Computed values

According to DFT-PBEsol, the (110) facet of orthorhombic AgCu3O2 (space group Cmce) (t_film = 4.4 Å) (remark: doubtful: the cells may differ in a second way, such as a distortion that only some of them made, so their differences needn't come from the stated change) has an average nearest-neighbor distance of 1.904 Å, a separation of the film's two opposite outermost atomic planes of 4.344 Å and a smallest interatomic separation of 1.799 Å. According to DFT-PBE, the (110) surface of SiO2 (space group I-4) (6.3 Å film) has an average nearest-neighbor distance of 1.589 Å, a separation of the film's two opposite outermost atomic planes of 5.825 Å and a smallest interatomic separation of 1.526 Å. At the DFT-PBEsol level, the (110) facet of cubic ZrNF (space group F-43m) (t_film = 3.6 Å) shows an average nearest-neighbor distance of 2.044 Å, a separation of the film's two opposite outermost atomic planes of 2.604 Å and a smallest interatomic separation of 1.987 Å. At the DFT-PBE level, the (110) facet of CsCl-type FeAl (t_film = 10.2 Å) shows an average nearest-neighbor distance of 2.482 Å, a separation of the film's two opposite outermost atomic planes of 8.760 Å and a smallest interatomic separation of 2.416 Å. According to DFT-PBE, the (11-20) surface of InGaAsSb (space group R3m) (8.8 Å film) has an average nearest-neighbor distance of 2.578 Å, a separation of the film's two opposite outermost atomic planes of 7.203 Å and a smallest interatomic separation of 2.465 Å. At the DFT-PBEsol level, the (11-20) facet of trigonal AuCuSn2 (space group P-3m1) (t_film = 8.5 Å) shows an average nearest-neighbor distance of 2.652 Å, a separation of the film's two opposite outermost atomic planes of 6.364 Å and a smallest interatomic separation of 2.625 Å. At the PBE+D3(BJ) level, a sheet of 3R-NbSe2 (space group R3m) (1 layer) shows an average nearest-neighbor distance of 2.599 Å, a geometric thickness (center to center of the outermost atoms) of 3.366 Å and a lattice parameter along the a axis of 3.430 Å. At the DFT-PBE level, the (110) facet of orthorhombic PtPdNi2 (space group Pmmm) (t_film = 8.7 Å) shows an average nearest-neighbor distance of 2.604 Å, a separation of the film's two opposite outermost atomic planes of 6.616 Å and a smallest interatomic separation of 2.585 Å. At the DFT-PBEsol level, a 2D form of ordered W0.5Mo0.5Te1.5Se0.5 shows an average nearest-neighbor distance of 2.613 Å, a geometric thickness (center to center of the outermost atoms) of 3.685 Å, a lattice parameter along the a axis of 3.435 Å, a length of lattice vector b of 5.934 Å, a mean nearest-neighbour (NN) distance of selenium for a coordination number of 3 of 2.529 Å and a mean nearest-neighbour (NN) distance of tellurium for a coordination number of 3 of 2.703 Å. At the DFT-PBEsol level, the (100) facet of tetragonal KCuMnS2 (space group I-4m2) (t_film = 7.8 Å) shows an average nearest-neighbor distance of 2.480 Å, a separation of the film's two opposite outermost atomic planes of 9.150 Å and a smallest interatomic separation of 2.211 Å. According to DFT-PBEsol, the (10-10) surface of HfZrC2 (space group R-3m) (5.7 Å film) has an average nearest-neighbor distance of 2.132 Å, a separation of the film's two opposite outermost atomic planes of 4.366 Å and a smallest interatomic separation of 2.115 Å. According to DFT-PBEsol, the (11-20) facet of rhombohedral RhPt (space group R-3m) (t_film = 5.5 Å) has an average nearest-neighbor distance of 2.599 Å, a separation of the film's two opposite outermost atomic planes of 3.944 Å and a smallest interatomic separation of 2.589 Å. At the DFT-r2SCAN level, the (11-20) facet of trigonal Al3As2Sb (space group P3m1) (t_film = 8.3 Å) shows an average nearest-neighbor distance of 2.469 Å, a separation of the film's two opposite outermost atomic planes of 7.208 Å and a smallest interatomic separation of 2.416 Å. According to DFT-PBEsol, the (110) facet of tetragonal RuIrGeSi (space group P4mm) (t_film = 8.2 Å) has an average nearest-neighbor distance of 2.499 Å, a separation of the film's two opposite outermost atomic planes of 6.490 Å and a smallest interatomic separation of 2.420 Å. According to DFT-r2SCAN, the (001) surface of tetragonal LaC2 (space group I4/mmm) (16.3 Å film) has an average nearest-neighbor distance of 1.720 Å, a separation of the film's two opposite outermost atomic planes of 14.38 Å and a smallest interatomic separation of 1.284 Å. At the DFT-PBEsol level, the (001) facet of wolframite NiWO4 (t_film = 4.9 Å) shows an average nearest-neighbor distance of 1.808 Å, a separation of the film's two opposite outermost atomic planes of 4.253 Å and a smallest interatomic separation of 1.769 Å. According to DFT (LDA), the (311) facet of fluorite CaF2 (t_film = 9.7 Å) has an average nearest-neighbor distance of 2.177 Å, a separation of the film's two opposite outermost atomic planes of 8.713 Å and a smallest interatomic separation of 2.073 Å. At the DFT-PBEsol level, the (0001) facet of hexagonal La2O3 (t_film = 6.0 Å) shows an average nearest-neighbor distance of 2.409 Å, a separation of the film's two opposite outermost atomic planes of 4.160 Å and a smallest interatomic separation of 2.337 Å. At the DFT (LDA) level, a (110)-oriented slab of HfC (approximately 10 Å thick, with B on the outermost C sites) shows an average nearest-neighbor distance of 2.233 Å, a geometric thickness (center to center of the outermost atoms) of 8.395 Å and a distance from a substituted site to the nearest host atom in the film of 2.305 Å. At the DFT-r2SCAN level, the (100) facet of orthorhombic CsCNS (space group Pnma) (t_film = 11.9 Å) shows an average nearest-neighbor distance of 1.791 Å, a separation of the film's two opposite outermost atomic planes of 11.67 Å and a smallest interatomic separation of 1.184 Å. At the DFT-PBEsol level, the (100) facet of monoclinic Zn2Sn2GeO8 (space group C2/m) (t_film = 5.2 Å) shows an average nearest-neighbor distance of 1.928 Å, a separation of the film's two opposite outermost atomic planes of 3.305 Å and a smallest interatomic separation of 1.871 Å. According to DFT-PBEsol, the (11-20) facet of trigonal Co2NiSi6 (space group P-3m1) (t_film = 7.5 Å) has an average nearest-neighbor distance of 2.289 Å, a separation of the film's two opposite outermost atomic planes of 5.798 Å and a smallest interatomic separation of 2.258 Å. According to DFT-PBEsol, the (110) facet of cubic GaN (t_film = 14.6 Å) has an average nearest-neighbor distance of 1.919 Å, a separation of the film's two opposite outermost atomic planes of 12.79 Å and a smallest interatomic separation of 1.844 Å. At the DFT-PBEsol level, the (0001) facet of hexagonal GeO2 (t_film = 5.7 Å) shows an average nearest-neighbor distance of 1.721 Å, a separation of the film's two opposite outermost atomic planes of 4.821 Å and a smallest interatomic separation of 1.656 Å.